| compound | symmetry | case | method | average nearest-neighbor distance [angstrom] | film thickness (nucleus to nucleus) [angstrom] | shortest nearest-neighbor distance [angstrom] |
|---|---|---|---|---|---|---|
| V₃Ta₂Si (10-10) | #194 | 4.3-Å-thick slab | PBE | 2.491 | 2.904 | 2.206 |
| B20 manganese silicide (001) | #198 | 8.9-Å-thick slab | PBEsol | 2.309 | 7.531 | 2.271 |
| FeSi-type cobalt monogermanide (001) | - | 7.0-Å-thick slab | PBE | 2.360 | 5.518 | 2.326 |
| Ti₂HfN₃ (001) | #71 | 13.9-Å-thick slab | PBE | 2.120 | 12.30 | 2.028 |